[r2SCAN+rVV10] clean InN(0001)-2×2 with In adatoms, neutral Ca atom on In's site, 1.30 nm² cell (remark: includes a rearrangement of the surface; its electronic state is in doubt; the polar slab has an unscreened field; the reference's carrier lies at the surface, so it depends on that one's depth): Bader charge of the Ca atom in the fifth atomic layer = 1.48 e